At the r²SCAN+rVV10 level, MoO2Cl2 adsorbed on a full inhibitor layer of butanal (bound by butanal → C4H7O* + ½ H2; 5.6 per nm²), less one molecule per cell, on clean (100)-oriented TiN surface (1.78 nm² supercell) shows a shortest distance from the molecule's Cl to the surface's Ti of 2.70 Å, a shortest distance from the molecule's Mo to an inhibitor's O of 2.16 Å, a shortest distance from the molecule's O to the surface's Ti of 1.86 Å, a height of the precursor's Mo above the undisturbed layer's top heavy atom of -3.4 Å and a net Bader charge of the adsorbed molecule of -0.67 e.